Computed values

| compound | case | theory | remark | HF adsorption energy per pair of charges placed on the faces, relative to the clean slab (negative if exothermic) [eV] |
|---|---|---|---|---|
| unsupported 8-cation-layer (011) slab cleaved from ferroelectric o-Hf0.5Zr0.5O2 (Pca21) | polar axis c, Hf and Zr in alternate planes, with 1 × (F⁻ added on the positive face and H⁺ added on the negative face) per 37 Å² cell | r2SCAN on r2SCAN+rVV10 geometries | not checked against measurements; the bare film is only metastable | -3.434 |